Simulation summary

Within rev-vdW-DF2, adsorbed MoF on the Mo–Si-terminated t-MoSi$_2$(110) surface (t = tetragonal) is found to have a nearest-neighbour Mo_ads–Si_surf distance of 2.36 angstrom, a shortest bond between an Mo atom of the adsorbate and an Mo atom of the surface of 2.43 angstrom and a Mo–F bond distance in the adsorbate of 1.90 angstrom.